First-principles data

[LDA] triclinic H2InS2Tl (P-1, No. 2): mean electron mass = 0.25 m_e